First-principles data

Q: What does transition-state theory on rev-vdW-DF2//r²SCAN+rVV10 (no better than guessing on published processes) give for the initial uptake of (tert-butyl)phosphine with no inhibitor on bare Si0.5Ge0.5(100), with buckled dimers (p(2×2)) versus amorphous SiO2 with 4.1 OH per nm² (precursor pressure of 10 Pa) (remark: this method missed its lab check on sticking probabilities; first steps on ideal surfaces, not a film's selectivity; one patch of a glass that a learned potential made; the limits are for a further step that takes 1 s or no time; the slab has a lower form; this approach missed its lab check on selectivity; uptake on SiO2 may be too low; uptake on bare SiGe may be too low)?
A: The lower bound of the base-10 logarithm of the relative uptake rate on bare SiGe versus SiO2 at 400 °C is 12.1, the lower bound of the base-10 logarithm of the relative uptake rate on bare SiGe versus SiO2 at 500 °C is 8.9, the lower bound of the base-10 logarithm of the relative uptake rate on bare SiGe versus SiO2 at 600 °C is 6.5, the upper limit of log10 S at 400 °C (S = uptake rate on bare SiGe divided by that on SiO2) is 19.4, the upper limit of log10 S at 500 °C (S = uptake rate on bare SiGe divided by that on SiO2) is 17.2 and the upper limit of log10 S at 600 °C (S = uptake rate on bare SiGe divided by that on SiO2) is 15.4.